Calculated properties

RaLaCuO2(BO3) (P4bm) | r2SCAN+U | E_hull: 0.0 meV atom⁻¹ | density: 7.15 g cm⁻³ | ΔEf with SOC: -2.760 eV/atom
ordered FeSb1.5As0.5 (Pm) | r2SCAN | electric field gradient Vzz at As: -13.7 ×10²¹ V/m² | quadrupole asymmetry parameter for arsenic: 0.29 | absolute value of the nuclear quadrupole coupling constant of arsenic: 103 MHz | highest As NQR frequency: 52.4 MHz